Computed values

At the DFT (r2SCAN) level, Nb replacing Al in CuAu-ordered GaAlAs$_{2}$ (P$\bar{4}$m2, No. 115) (ordered alloy) shows a distance from the Nb atom to its nearest neighbour, As (charge +2) of 2.49 Å, a displacement of the Nb atom from the lattice site (charge +2) of 0.03 Å, a distance from the Nb atom to its nearest neighbour, As (charge +1) of 2.53 Å, a displacement of the Nb atom from the lattice site (charge +1) of 0.03 Å, a distance from the Nb atom to its nearest neighbour, As (charge 0) of 2.55 Å and a displacement of the Nb atom from the lattice site (charge 0) of 0.02 Å.
At the DFT (r2SCAN) level, an O atom (bonded to 2 In, 1 Ga and 1 Zn; 2.47 Å from the defect) at an O vacancy holding two H (charge +2; as one H on metal and a hydroxyl; the missing O was bonded to 1 In and 2 Ga; nearest metals Ga at 1.9 Å, In at 2.1 Å, Ga at 2.5 Å, In at 3.1 Å and Ga at 3.5 Å) in amorphous In-Ga-Zn oxide (In:Ga:Zn = 2:3:1) (remark: such values missed their lab check; a learned potential made the glass; the sign means little, as η is near 1) shows a quadrupole coupling C_Q of ¹⁷O of 2.23 MHz and a field-gradient asymmetry η of 0.96.
At the r²SCAN+rVV10 level, Hf$_{0.5}$Zr$_{0.5}$O$_{2}$:Zn (Pca2₁, 3.12% cation-site substitution, 1.56% of O sites vacant for charge balance) (coherent with the (111) plane of the polar phase at 0% biaxial strain, in its own most stable orientation, one SQS supercell (Zr$_{16}$Hf$_{15}$ZnO$_{63}$)) (remark: not checked against measurements) shows an energy relative to the polar Pca21 film of 0.0 meV per formula unit.
According to r²SCAN+rVV10, a slab of hexagonal wurtzite Zn$_{0.67}$Mg$_{0.33}$O(0001) in contact on both sides with the (0001) surface of short-circuited hafnium electrodes (8 cation planes thick, ordered alloy with zigzag chains of the rarer cation, hcp Hf strained to fit the film, single domain, at the interface that the polarization points away from) (remark: not checked against measurements; an interface reacted) has an areal density of contacts from the film's O to the electrode's Hf of 55.1 per nm², a shortest length of contacts from the film's O to the electrode's Hf of 2.01 Å, a mean length of contacts from the film's O to the electrode's Hf of 2.24 Å, an areal density of contacts from the film's Zn to the electrode's Hf of 22.0 per nm², a shortest length of contacts from the film's Zn to the electrode's Hf of 2.75 Å and a mean length of contacts from the film's Zn to the electrode's Hf of 2.85 Å.
At the HISS level, interstitial O in MgO (Fm-3m) (net spin 0 μB at charge 0 and 1 μB at charge -1) (remark: a lower electronic state was found; one charge is never the lowest (negative U); such values missed their lab check) shows a relaxation energy (charge 0, from the geometry of charge -1) of 3.52 eV, a Huang Rhys factor (charge 0, from the geometry of charge -1) of 31, an effective phonon energy (charge 0, along the 0/-1 configuration coordinate) of 119 meV, an effective phonon energy (charge -1, along the 0/-1 configuration coordinate) of 78 meV and an emission width at 0 K (hole capture at charge -1) of 0.99 eV.
At the DD-PBE0 on HSE06 geometries level, Rh replacing Si in 4H-carborundum (4H host, h site of the Si sublattice, -2 charge state, spin-3/2, near-C3v symmetry) shows a net spin on all the C atoms of 1.11 electrons, a net spin on all the Rh atoms of 1.36 electrons and a net spin on all the Si atoms of 0.53 electrons.
At the DFT (r2SCAN) level, a Ga atom (bonded to 4 O; 3.56 Å from the defect) at interstitial H (charge -1; as H on metal; nearest metals Ga at 1.9 Å, In at 1.9 Å, Ga at 3.0 Å, Ga at 3.2 Å and Ga at 3.5 Å) in amorphous In-Ga mixed oxide with a molar In-to-Ga ratio of 1:5 (remark: such values missed their lab check; a learned potential made the glass; usually not the lowest form at this charge) shows a quadrupole coupling C_Q of ⁷¹Ga of 20.6 MHz and a field-gradient asymmetry η of 0.19.
According to PBEsol ΔSCF on r²SCAN+rVV10 geometries, a C atom (bonded to 2 H and 2 C; one of 2 alike) of intact adsorbed BuSH on bare Ge(100), with buckled dimers (p(2×2)) (coverage 0.78 per nm²) (remark: not checked against measurements) has a core-level C 1s binding-energy shift (relative to C bonded to 2 H and 2 C in gaseous BuSH, the lower in binding energy of 2 such) of -0.77 eV.
According to rev-vdW-DF2, the band of the antisymmetric Mo-F stretch of F bonded to Ir and Mo (one mode per cell) at the reacting site after the step MoF6 → MoF5* + F* on bare Ir(111) surface (1.0 nm² supercell) (remark: such values missed their lab check in r2SCAN+rVV10; the product may have lower forms) has a harmonic wavenumber of 327 cm-1.
According to r²SCAN+rVV10, a surface Al atom (bonded to 3 O, and to N of the adsorbate; 2.1 Å below the adsorbate-free surface's top heavy atom; one of 2 alike) beside the adsorbed product of the step O-H* + Hf(NEtMe)4 → O-Hf(NEtMe)3* + HNEtMe on chlorinated α-Al$_{2}$O$_{3}$ (0001), terminal Cl at 5.1 nm⁻², bridging OH at 5.1 nm⁻² (0.73 nm⁻² coverage) (remark: the product may have lower forms) has a shortest bond length Al-O of 1.75 Å, a longest bond length Al-O of 1.78 Å and a bond length Al-N (to the adsorbate) of 1.91 Å.
At the r²SCAN+rVV10 with HSE06 band edges level, Bi replacing Mo in rhombohedral molybdenum(IV) sulfide (remark: a charge may not be stable; this method missed its lab check) shows a lowest stable charge of -2 e.
At the rev-vdW-DF2 level, the reaction Cu(P(CH3)3)(Cp)* + O* → Cu(cyclo[CCHCHCHCH])(P(CH3)3)* + OH* on Cu(111) (remark: this method puts whole depositions too far uphill; an adsorbate's ring lies on the surface, and has nearly left its metal) shows a reaction energy (each species adsorbed separately) of -0.50 eV.
At the hybrid DFT (HSE06) level, a substitutional Sn atom paired with a substitutional Te atom in elemental silicon (M$_{tot}$ = 1 μ_B at q = +1, M$_{tot}$ = 0 μ_B at q = 0) (remark: depends on the cell's size; such energies were too low in their lab check) shows a vertical emission energy if radiative (electron capture at charge +1) of 0.10 eV, a vertical photoionization energy (electron release from charge 0) of 0.13 eV, a vertical emission energy if radiative (hole capture at charge 0) of 1.01 eV and a vertical photoionization energy (hole release from charge +1) of 1.04 eV.
At the r²SCAN+rVV10 level, the band of the antisymmetric Mo-O stretch of O bonded to Ga and Mo (mixed with the Ga-O stretch of O bonded to Ga and Mo; one mode per cell) at the reacting site after the step MoO2Cl2 → MoO2Cl* + Cl* on clean β-Ga$_{2}$O$_{3}$(010) surface (1.4 nm² supercell) (remark: other bonds also changed, which the equation doesn't show; the product may have lower forms) shows a mean length of the stretching bonds of 1.812 Å, a Cartesian force constant between the bond's two atoms (along the bond) of 27.1 eV/Å² and a share of the named motion in the band of 78 %.
According to ωB97M-V//r²SCAN+rVV10, the etch step (*O)2Si(OH)2 + H2O(g) → (*O)Si(OH)3 + *OH (H2O breaking the Si-O back bond) on amorphous SiO$_{2}$ surface with an OH density of 4.1 nm⁻² (one Si at the site coordinated before the step to O at 1.60, 1.63, 1.64 and 1.64 Å, 1.45 nm² simulation cell) (remark: not checked against measurements; one patch of a glass that a learned potential made; one site of one small amorphous model; the surface is metastable, as it has a lower form) has a reaction energy (from the separated reactants to the product) of -0.28 eV and a reaction energy (from the separated reactants to the product, at the best site found) of -0.44 eV.
At the hybrid DFT (HSE06) level, Sb on Ga's site in zinc-blende GaP (F-43m) (charge -1, spin 1/2, about C3v symmetry, nucleus: P with 3 Ga at 2.33 to 2.34 Å, 2.99 Å from the atom with the most spin) shows a net spin on the atom (in its Voronoi cell) of 0.129 electrons, a net s spin on the atom (in its PAW sphere) of 0.028 electrons, a net p spin on the atom (in its PAW sphere) of 0.050 electrons and a net d spin on the atom (in its PAW sphere) of 0.004 electrons.
At the ωB97M-V//ωB97X-D3(BJ) level, the gas-phase ligand exchange via proton transfer MoI$_{4}$ + HN(CH$_{3}$)$_{2}$ → Mo(N(CH$_{3}$)$_{2}$)I3 + HI (remark: this method missed its lab check on activation energies) shows an activation enthalpy at 298 K (from separated reactants, triplet path) of 30.2 kJ/mol.
At the r²SCAN on HSE06 geometries level, Cd on Ga's site next to a vacancy of N in wurtzite GaN (P63mc) (charge +1, spin 1/2, about Cs symmetry, nucleus: Ga with 3 N at 1.89 to 1.90 Å, 3.18 Å from the atom with the most spin, mean of 2 alike) (remark: this charge is never the stable one; the isotropic part lacks core polarization; in a test radical the isotropic part was over 25% off the all-electron value) shows an isotropic ⁶⁹Ga hyperfine coupling a of 61.7 MHz and an axial ⁶⁹Ga hyperfine coupling b (A∥ = a + 2b) of 28.3 MHz.
At the r²SCAN ΔSCF level, Ge replacing Zr paired with Si replacing Zr in monoclinic zirconium oxide (P2$_{1}$/c, No. 14) (charge 0, atom: Ge with 5 O at 1.82 to 1.95 Å, part of the defect) (remark: such values missed their lab check) shows a core-level Ge 2p binding-energy shift (relative to Ge on Zr's site at charge 0) of 0.02 eV, an initial-state part of the Ge 2p shift (relative to Ge on Zr's site at charge 0) of -0.01 eV and a final-state (screening) part of the Ge 2p shift (relative to Ge on Zr's site at charge 0) of 0.03 eV.
According to LAK on r²SCAN geometries, GaP (F-43m) with O on 3.12% of the P sites (7.7×10²⁰ cm⁻³) (periodic array of neutral dopants, at the undoped r2SCAN lattice, no spin-orbit coupling) (remark: not checked against measurements) has a band velocity relative to the undoped band's (corrected for the array's band folding, conduction band, at the level that one electron per dopant would reach) of 0.80, a spectral weight kept by the unfolded band (conduction band, at the level that one electron per dopant would reach) of 76 %, a share of the band on O (conduction band, at the level that one electron per dopant would reach) of 2.8 % and a share of the band on the replaced atom before doping (conduction band, at the level that one electron per dopant would reach) of 1.2 %.
At the HSE06//r²SCAN+rVV10 level, the reaction 1/2 O2(g) → O(surface) on O-adsorbed InP(110) (θ = 2.0 O/nm², initially adsorbate-free surface) (surface unit cell of 1.47 nm²) (remark: r2SCAN+rVV10 missed its lab check on metals; a rebuilt layer, which a real surface needn't reach) shows a mean reaction energy (from zero up to this coverage) of -2.65 eV and a mean reaction energy (from 0.7 per nm² up to this coverage) of -3.21 eV.
At the HSE06 on r²SCAN geometries level, an O atom (bonded to 2 In and 1 Ga; 3.34 Å from the defect) at interstitial H (charge -1; as a hydroxyl; nearest metals Ga at 2.7 Å, Ga at 2.7 Å, In at 2.8 Å, In at 2.8 Å and Ga at 3.2 Å) in amorphous In-Ga mixed oxide with a molar In-to-Ga ratio of 3:1 (remark: such values missed their lab check; a learned potential made the glass; metals trap two of the electrons, and in HSE06 such forms are almost never as stable as charge +1; includes a lasting rearrangement of the glass) shows a quadrupole coupling C_Q of ¹⁷O of 5.35 MHz.
According to HSE06-D3(BJ)//r²SCAN+rVV10, the reaction AsH3(g) → AsH2* + H* (dissociative adsorption; AsH2 goes to the Si atom and H to the Ge atom) at the two atoms of one dimer (bare Si and bare Ge) on clean Si0.5Ge0.5(001)-2×1, strained to the lattice of Si (−2.0%) (2.36 nm² cell) (remark: r2SCAN+rVV10 missed its lab check on barriers; one random arrangement of the alloy) has an activation barrier (from the adsorbed state) of 0.79 eV, a transition-state energy (relative to the separated reactants) of -0.35 eV and a reverse barrier of 1.72 eV.
At the rev-vdW-DF2 level, SiClI3 adsorbed on Co/Si-terminated CoSi2(110) shows a zero-point energy change on adsorption of 0.01 eV, a net Bader charge on the adsorbate of 0.07 e, a work function change on adsorption (one adsorbate per 1.21 nm²) of -0.59 eV and a highest harmonic wavenumber of the adsorbate of 526 cm-1.